First-principles data

compound	system	theory	tantalum–oxo Wiberg bond order (WBO)	lowest Wiberg index between tantalum and a hydroxo ligand	WBI_max(Ta–OH)	Wiberg bond order between Ta and coordinated water
aqueous [TaO(OH)4(H2O)]⁻	distorted octahedral, singlet	ωB97M-V/SMD//B3LYP-D4 with no outer waters	1.60	0.65	0.76	0.16